First-principles data

* short-circuited WN(0001)/Al0.86B0.14N(0001)/WN(0001) capacitor with a wurtzite film and N-terminated electrodes, thickness 8 cation layers, zigzag-chain ordering of the minority cation, WN in the NiAs structure strained to the film's in-plane lattice, single domain, abrupt interfaces: r²SCAN+rVV10 (remark: not checked against measurements; the electrode is strained by up to 5.5%; an electrode reconstructed) out-of-plane polarization in the film's middle as a share of the bulk's 101 %
* short-circuited TiB2(0001)/Ga0.67Sc0.33N(0001)/TiB2(0001) capacitor with a wurtzite film and B-terminated electrodes, film of 8 cation planes, ordered alloy, rarer cation arranged in zigzag chains, TiB2 in the AlB2 structure strained in-plane to the film, one polarization domain: r²SCAN+rVV10 (remark: not checked against measurements; the electrode is strained by up to 5.3%; an electrode reconstructed; an interface reacted) out-of-plane polarization in the film's middle as a share of the bulk's 103 %
* Mo(110)/w-Al0.67Sc0.33N(0001)/Mo(110) capacitor in short circuit, 8 cation planes thick, ordered alloy with zigzag chains of the rarer cation, bcc Mo strained to fit the film, abrupt single-domain model, with 1/3 H added for each outermost cation at its top interface, polarized toward the top interface: r²SCAN+rVV10 (remark: not checked against measurements) out-of-plane polarization in the film's middle as a share of the bulk's 103 %
* ferroelectric orthorhombic (Pca2_1) Hf0.5Zr0.5O2(111) sandwiched between short-circuited Pt(111) electrodes, 6 cation planes thick, ordered alloy, fcc Pt strained to fit the film, abrupt single-domain model, polarization counted from cubic fluorite, with 1/2 O added for each outermost cation at its top interface, polarized away from the top interface: r²SCAN+rVV10 (remark: not checked against measurements; an electrode reconstructed) out-of-plane polarization in the film's middle as a share of the bulk's 73 %
* MFM capacitor at V = 0 (film: Pca21 HfO2 (001), both electrodes: TiN (111) with Ti termination), 8 cation planes thick, rock-salt TiN strained to fit the film, abrupt single-domain model, polarization counted from cubic fluorite, with 1/2 O added for each outermost cation at its top interface, polarized away from the top interface: r²SCAN+rVV10 (remark: not checked against measurements) out-of-plane polarization in the film's middle as a share of the bulk's 104 %
* short-circuited Hf(0001)/Pca2_1-ZrO2(001)/Hf(0001) heterostructure, 8 cation layers thick, hcp Hf strained to match the film, abrupt interfaces, single domain, polarization relative to cubic fluorite: r²SCAN+rVV10 (remark: not checked against measurements) out-of-plane polarization in the film's middle as a share of the bulk's 97 %
* short-circuited Mo(110)/Pca2_1-HfO2(001)/Mo(110) heterostructure, 8 cation planes thick, bcc Mo strained to fit the film, abrupt single-domain model, polarization counted from cubic fluorite, with 1 O added for each outermost cation at its top interface, polarized toward the top interface: r²SCAN+rVV10 (remark: not checked against measurements) out-of-plane polarization in the film's middle as a share of the bulk's 100 %
* ferroelectric orthorhombic (Pca2_1) Hf0.5Zr0.5O2(111) sandwiched between short-circuited Ir(111) electrodes, 6 cation planes thick, ordered alloy, fcc Ir strained to fit the film, abrupt single-domain model, polarization counted from cubic fluorite, with 1/2 O removed and 1/2 N added for each outermost cation at its top interface, polarized away from the top interface: r²SCAN+rVV10 (remark: not checked against measurements) out-of-plane polarization in the film's middle as a share of the bulk's 106 %
* short-circuited asymmetric capacitor of tetragonal PbTiO3 (001) (P4mm) on SrRuO3(001) with SrO termination, topped by Pt(001), thickness 17 cation planes, TiO2 ending, SrRuO3 (cubic perovskite) and Pt (fcc) strained to fit the film, abrupt monodomain, downward polarization: r²SCAN+rVV10 (remark: not checked against measurements; carriers spilled into the film in r2SCAN+rVV10, so barriers and fields reflect a pinned band edge, not the interface) out-of-plane polarization in the film's middle as a share of the bulk's 80 %
* MFM capacitor at V = 0 (film: Pca21 Hf0.5Zr0.5O2 (001), both electrodes: TiN (111) with Ti termination), thickness 8 cation planes, ordered alloy, rock-salt TiN strained to the film's in-plane lattice, abrupt single-domain, P relative to the cubic fluorite reference, W in place of the metal of the top interface's first electrode plane, P oriented away from the top interface: r²SCAN+rVV10 (remark: not checked against measurements; the film became distorted at an interface) out-of-plane polarization in the film's middle as a share of the bulk's 83 %
* MFM capacitor at V = 0 (film: Pca21 Hf0.5Zr0.5O2 (001), both electrodes: RuO2 (100) with O termination), 8 cation planes thick, ordered alloy, rutile RuO2 strained to fit the film, abrupt single-domain model, polarization counted from cubic fluorite, with 1 O added for each outermost cation at its top interface, polarized away from the top interface: r²SCAN+rVV10 (remark: not checked against measurements) out-of-plane polarization in the film's middle as a share of the bulk's 61 %